We ran r2SCAN ΔSCF on r2SCAN+rVV10 geometries on a surface Ir atom (bonded to 9 Ir, and to 2 N of the adsorbate; 0.3 Å above the adsorbate-free surface's top heavy atom) beside the adsorbed product of the step N2H4 → NH2* + NH2* (N2H4 dissociates at its N-N bond) on clean (111) surface of iridium (coverage 0.98 per nm²) (remark: the product may have lower forms) and found that its Ir 4f7/2 XPS peak position on a Fermi-referenced binding-energy scale calibrated with one measured line is 60.96 eV, its EB(Ir 4f7/2) − EB(substrate Ir 4f7/2) is 0.15 eV, its initial-state component of the Ir 4f7/2 binding energy shift with respect to the substrate line is 0.04 eV and its final-state contribution to the Ir 4f7/2 core-level shift relative to the substrate peak is 0.11 eV.